First-principles data

* orthorhombic BiGaO₃ (space group Pmc2₁, #26): DFT (r2SCAN) Ga 4p orbital occupancy per atom 0.8, centroid of the occupied Ga 4p PDOS (E_VBM = 0) -3.91 eV, O 2p orbital occupancy per atom 5.0, centroid of the occupied O 2p PDOS (E_VBM = 0) -2.50 eV